formula; symmetry; system; theory; remark; result
CdNiC2O6; R-3; -; r²SCAN; -; largest spin moment on one atom 1.714 μB
FeRhPdZn; F-43m; -; GGA-PBEsol; without LO-TO splitting; highest zone-center phonon frequency 222 cm⁻¹
InGaAl4Se6; Cm; -; rev-vdW-DF2; -; mean electron effective mass 0.26 electron masses
Al6C3N2; R-3m; iridium substituting for aluminum (next to 1 N), 1 in 24; DFT-LDA; -; calculated gap between filled and empty levels 0.000 eV
MgI2; P3m1; sheet, 1 layer; GAM; -; mean electron effective mass 0.41 electron masses
Sr2MgGa3Al4; C222; barium substituting for strontium, 1 in 6; BEEF-vdW; -; density of states within about 0.4 eV of the Fermi level 0.284 states/eV per atom
Ba2N(11-20) slab; R-3m; 5.9 Å film; DFT-LDA; -; density of states within about 0.2 eV of the Fermi level 0.630 states/eV per atom
MgNi2Si2; -; (100) film, about 11 Å thick (on the ordered crystal's own axes); mBEEF; -; density of states within about 0.2 eV of the Fermi level 0.443 states/eV per atom
NiSn(10-11) slab; P6/mmm; 5.2 Å film; HSE; doubtful: it includes the strain energy of another functional's geometry; surface energy 1.12 J/m²
Ru5Pt; P-62m; neutral ruthenium vacancy (next to 3 Pt and 9 Ru), 36-atom cell; r²SCAN; -; "mean outward shift of the defect site's first shell of neighbours -0.023 Å; largest shift of a host atom 0.052 Å"
Cd4ZnSTe4; R3m; (11-20) surface, 8.9 Å film; GGA-PBEsol; -; surface energy 0.24 J/m²
Ba2BiSbO6(010) slab; C2/m; 12.0 Å film; GGA-PBEsol; -; electron affinity 3.53 eV
Ca6Pd5; C2/m; platinum substituting for palladium (site 1 of 3), 1 in 15; r²SCAN; -; substitution energy -0.75 eV
YPd2Zn4; P42/mnm; -; PET-OMat-S (machine-learned potential); -; volume 17.2 Å³ per atom
Ni2Si; Pmmn; neutral nickel antisite on the silicon site, 36-atom cell; SOGGA11; -; density of states within about 0.4 eV of the Fermi level 0.688 states/eV per atom
ordered In0.5Ga0.5Se; Pmma; cadmium substituting for indium, 1 in 8; vdW-DF-C09; -; "calculated widest gap near the Fermi level 0.301 eV; calculated gap between filled and empty levels 0.000 eV"
Ge5Si2C; Cm; neutral germanium vacancy (site 2 of 5), 32-atom cell; GGA-PBEsol; -; density of states within about 0.4 eV of the Fermi level 0.193 states/eV per atom
V11Ru; Immm; -; GGA-PBEsol; -; "density of states within about 0.4 eV of the Fermi level 1.312 states/eV per atom; shear modulus (Hill average) 55.89 GPa; Young's modulus (Hill average) 154.1 GPa; Poisson's ratio (Hill average) 0.379; longitudinal speed of sound in a polycrystal 6.359 km/s; transverse speed of sound in a polycrystal 2.808 km/s"
TiNbSi4; C2/m; -; HSE12s; -; density of states within about 0.4 eV of the Fermi level 0.331 states/eV per atom
RbScO2; -; film with its surfaces parallel to the (110) planes, about 10 Å thick (on the ordered crystal's own axes), with K for the outermost Rb; HSE; -; calculated band gap 4.04 eV
Ta7Cr6; -; (10-11) film, about 8 Å thick, with W for the outermost Cr; HSE; -; calculated band gap 0.00 eV
ordered ReS0.5SeTe0.5; P-1; 2D sheet, 1 layer; r2SCAN+D3(BJ); -; calculated band gap 1.34 eV
Ca2Ni; Cmcm; -; SevenNet-l3i5 (machine-learned potential); without LO-TO splitting; highest zone-center phonon frequency 231 cm⁻¹
LaMoO4(010) slab; C2/c; 11.4 Å film; GGA-PBEsol; -; surface energy 0.88 J/m²